Simulation summary

cubic TaMnRuAl (space group F-43m), -1.5% isotropic strain within the (001) plane / vdW-DF-cx / electronic density of states near the Fermi level (within about 0.2 eV): 0.848 states/eV per atom / Fermi-surface average of vF: 2.300 10⁵ m/s / degree of spin polarisation around EF: -72.04 % / maximum local spin moment: 0.846 μ_B / E(ε) − E(0): 7.382 meV atom⁻¹ / average in-plane stress (tensile positive): -5.722 GPa
hexagonal TeSbBr (space group P-6m2) / r²SCAN / electronic density of states near the Fermi level (within about 0.2 eV): 0.634 states/eV per atom
CuZnO2 (space group P-4m2), at 4 GPa / PBEsol / electronic density of states near the Fermi level (within about 0.2 eV): 0.862 states/eV per atom / Fermi-surface average of vF: 1.715 10⁵ m/s
L10 AuPd (space group P4/mmm) / PBE (remark: doubtful) / electronic density of states near the Fermi level (within about 0.2 eV): 0.669 states/eV per atom / Fermi-surface average of vF: 5.046 10⁵ m/s
rhombohedral AgAuCd2Bi2 (space group R3m) / r²SCAN / electronic density of states near the Fermi level (within about 0.2 eV): 0.326 states/eV per atom
tetragonal CoCuAl2 (space group P4/mmm) / r²SCAN / electronic density of states near the Fermi level (within about 0.2 eV): 0.275 states/eV per atom / Fermi-surface average of vF: 7.659 10⁵ m/s / degree of spin polarisation around EF: 0.39 % / maximum local spin moment: 0.769 μ_B
orthorhombic TiTaWMo (space group Cmm2), +0.8% isotropic strain within the (010) plane / LDA / electronic density of states near the Fermi level (within about 0.2 eV): 1.046 states/eV per atom / E(ε) − E(0): 1.743 meV atom⁻¹ / average in-plane stress (tensile positive): 2.464 GPa
infinite-layer CaCuO2, -4.5% isotropic strain within the (100) plane / PBE / electronic density of states near the Fermi level (within about 0.2 eV): 0.181 states/eV per atom / Fermi-surface average of vF: 6.456 10⁵ m/s / E(ε) − E(0): 37.69 meV atom⁻¹ / average in-plane stress (tensile positive): -12.11 GPa
trigonal Hg3Te2S (space group P-3m1), lattice parameters set to In3Te2S values / LDA (remark: doubtful) / electronic density of states near the Fermi level (within about 0.2 eV): 0.529 states/eV per atom
tetragonal BaSrNb2O6 (space group P4/mmm) / PBE+rVV10L (remark: doubtful) / electronic density of states near the Fermi level (within about 0.2 eV): 0.256 states/eV per atom
tetragonal KScCo2O6 (space group P4/mmm) / PBEsol / electronic density of states near the Fermi level (within about 0.2 eV): 0.471 states/eV per atom / degree of spin polarisation around EF: -24.16 % / maximum local spin moment: 1.004 μ_B
L12-ordered CuPt3, [110], [001] shear strain component = +2.4% / PBE / electronic density of states near the Fermi level (within about 0.2 eV): 0.859 states/eV per atom / E(ε) − E(0): 2.624 meV atom⁻¹ / tangential stress: 2.373 GPa